Computed values

[ωB97M-V/SMD//B3LYP-D4] the transition state in the aqueous cleavage of the Ta-O bond of TaO(OH)2-OTaO(OH)2 (a cluster model of Ta2O5) by water, 1 further explicit water, in pure water, hydrolysis; at this point: Ta-O breaks: Ta-O Wiberg bond order (bond to the leaving group) = 0.05, IAO net charge q(Ta) of the central atom = 2.02 e, IAO partial charge of the leaving oxygen atom = -0.86 e
[HSE06 on r²SCAN+rVV10 geometries] Mg+W co-substituted GaN in the zinc blende structure (cation site fractions: Mg 37.5%, W 12.5%), stress-free, one quasi-random Ga24Mg18W6N48 cell (remark: this method missed its lab check): calculated bandgap (counting any defect levels) = 1.7 eV
[r²SCAN+rVV10 on rev-vdW-DF2 geometries] clean tantalum (110) surface, ordered monolayer of the alkyne C6H10 (R-C≡CH → RCC* + ½ H2, R = butyl) (remark: this kind of calculation missed its lab check): packing density with the lowest energy per molecule among 3.72, 4.35 and 5.21 = 4.35 molecules/nm²
[HSE06] amorphous SiO2 film on amorphous InGaZnO4, O atom (bonded to 2 In at 2.07 to 2.11 Å and 1 W at 2.22 Å; bonded to the added W; 6.0 Å into the amorphous InGaZnO4 from the other interface) at W on Ga's site with added H (charge +4; 6.8 Å into the amorphous InGaZnO4 from the interface) in a stack (remark: one small model of the interface; includes a wider rearrangement of the stack; an unsure alignment): net charge on O from ground-state IAO population analysis = -0.89 e
[PBE0-D3(BJ)//ωB97X-D3(BJ)] gaseous Co(acac)(C4H6)⁻, quartet, anion of: (acetylacetonato)(butadiene)cobalt (remark: a ground state's spin is unsure): electronic spin-state splitting E_doublet − E_quartet = 0.11 eV
[r²SCAN ΔSCF on r²SCAN+rVV10 geometries] hydroxylated monoclinic HfO2 (001) facet with 7.6 μ-OH groups per nm², surface Hf atom (bonded to 6 O, and to F of the adsorbate; 0.9 Å below the adsorbate-free surface's top heavy atom; one of 2 alike) beside reacted F2 (split into 2 × F (on Hf)), coverage 0.95 per nm² (remark: its lab check passed, but had no case like this; other products may be lower; less sure for a transition metal in a compound): Hf 4f7/2 binding energy shift relative to the substrate peak = -0.13 eV, Hf 4f7/2 CLS in the initial-state approximation, relative to the substrate peak = -0.48 eV, screening component of the substrate-referenced hafnium 4f7/2 binding-energy shift = 0.35 eV
[r²SCAN] MoSi2 (moly disilicide) (I4/mmm), bound P–vacancy pair, with the vacancy on the Si site,, P next to 5 Mo and 9 Si: lowest of the three local vibrational mode energies of P (host atoms fixed) = 37 meV, P vibrational energy ħω (middle of three modes, frozen host lattice) = 37 meV, highest of the three localised-mode energies of phosphorus (frozen host) = 40 meV
[r²SCAN+rVV10] Si32P4O74 model of phosphosilicate glass with one phosphorus atom per eight silicon atoms, reaction P=O + H2 → P(H)-OH of one molecule with one P=O bond, at one 1.45 Å bond picked for a low transition state, with the attacked P bonded to 4 O, and the double bond's O to 1 P, with the molecule beside it, before it reacts (remark: the glass is a bond-switching model): distance between the attacked P and the O of the double bond = 1.45 angstrom, distance of the molecule's attacking hydrogen atom from the attacked phosphorus atom = 3.83 angstrom, r(attacking H···transferred H) = 0.74 angstrom, d(O_double bond–H_transferred) = 2.30 angstrom
[transition-state theory on HSE06-D3(BJ)//r²SCAN+rVV10 with a ωB97M-V cluster correction] (101)-oriented α-cristobalite SiO2 with 4.9 single surface silanol groups per square nanometer, etch step (*CH2)SiF3 + HCl(g) → *CH3 + SiClF3(g) (HCl breaking the last Si-C back bond), 1.63 nm² cell (remark: r2SCAN+rVV10 missed its lab check on barriers): log10 reaction rate (s⁻¹ per free site, from gas, 1 Torr, 25 °C) = -29.3, log10 reaction rate (s⁻¹ per free site, from gas, 1 Torr, 250 °C) = -15.9, log10 reaction rate (s⁻¹ per free site, from gas, 1 Torr, 600 °C) = -8.6, log₁₀ of the surface reaction rate constant k (s⁻¹) from the adsorbed state at 25 °C = -26.7, log₁₀ of the surface reaction rate constant k (s⁻¹) from the adsorbed state at 250 °C = -10.2, log₁₀ of the surface reaction rate constant k (s⁻¹) from the adsorbed state at 600 °C = -1.5
[rev-vdW-DF2//r²SCAN+rVV10] SiH(NMe2)3 adsorbed on bare GaN(10-10), coverage 1.01 per nm², reacted: split into SiC4H13N2 (on Ga and N) and C2H6N (on Ga), 1 Si-N bond opened (remark: not checked against measurements; other products may be lower): adsorption energy with surface reaction, referenced to the gas-phase molecule (exothermic negative) = -3.01 eV
[rev-vdW-DF2] bare Ni(111), ordered monolayer of the thiol C6H6S (R-SH → RS* + ½ H2, R = phenyl), 3.21 molecules per nm², 1 per cell (remark: this kind of calculation missed its lab check; a ring has leant over, and binds through its carbons): d_SAM (top uncoated-surface atom to top adsorbate atom, excl. H) = 3.8 angstrom
[HSE06-D3(BJ)//r²SCAN+rVV10] (111) surface of CaF2, ligand transfer F* + HBr → Br* + HF, which hands Br to a top Ca atom (originally bonded to 7 F), 1.52 nm² cell (remark: r2SCAN+rVV10 missed its lab check on barriers; a barrierless path may exist; a higher saddle may lie on the way; the saddle covers only a later part of the step): activation energy from the initial state = 0.06 eV, saddle-point energy relative to the separated reactants = -0.46 eV